Calculated properties

| Compound | Symmetry | Theory | Remark | Magnetic moment [μB per atom] |
|---|---|---|---|---|
| Nd5Rh8Sn15 | Pm | r²SCAN | 4f moments left out | 0.00 |
| AlB2-type CaGa2 | - | r²SCAN | - | 0.00 |